DFT results

With HSE06, we obtain for Ta2Ag2MgBaO8 (#147) a calculated minimum direct band gap of 4.197 eV. Calculations on SnCr (#19) with PBEsol yield a cell volume per atom of 17 A^3/atom.